a Σ3(111) grain boundary in Rh with Si in hole 1
functional: PET-MAD (a learned potential)
segregation energy per defect: -0.156 eV
boundary energy: -0.35 J/m²
excess volume: 1.65 Å

In-doped a-Ti0.50Si0.50/Si contact sample 1 (dopant on Si site 4, layer 3, coordination: 1 Ti + 4 Si)
functional: r²SCAN (VASP, relaxed, k points: 4, spin orbit: False)
segregation energy from the bulk: -1.46 eV
shift of the electron barrier: 0.276 eV
volume added by the dopant: 10.7 Å³